[transition-state theory on rev-vdW-DF2//r2SCAN+rVV10] amorphous HfO₂ with 6.7×10¹⁴ OH/cm², HfCl4 adsorbed on a full inhibitor layer of iodoethane (bound by EtI → C2H5* + I*; 1.7 per nm²), less one molecule per cell,, in-plane cell area 1.19 nm² (remark: not checked against measurements; one patch of a glass that a learned potential made; with estimated vibrations): Arrhenius activation energy for molecular desorption (250 °C) = 2.06 eV, common logarithm of k_des in s⁻¹ for the molecularly adsorbed species leaving intact at 150 °C = -6.4, common logarithm of k_des in s⁻¹ for the molecularly adsorbed species leaving intact at 250 °C = -1.7, common logarithm of k_des in s⁻¹ for the molecularly adsorbed species leaving intact at 350 °C = 1.5
[transition-state theory on rev-vdW-DF2//r2SCAN+rVV10] amorphous TiO₂ with 4.1×10¹⁴ OH/cm², bis(ethylcyclopentadienyl)ruthenium adsorbed on a full inhibitor layer of acetylacetone (enol) (bound by Hacac + OH* → C5H7O2* + H2O; 2.0 per nm²), in-plane cell area 1.46 nm² (remark: not checked against measurements; one patch of a glass that a learned potential made; with estimated vibrations): Arrhenius activation energy for molecular desorption (250 °C) = 0.85 eV, common logarithm of k_des in s⁻¹ for the molecularly adsorbed species leaving intact at 150 °C = 8.1, common logarithm of k_des in s⁻¹ for the molecularly adsorbed species leaving intact at 250 °C = 10.1, common logarithm of k_des in s⁻¹ for the molecularly adsorbed species leaving intact at 350 °C = 11.4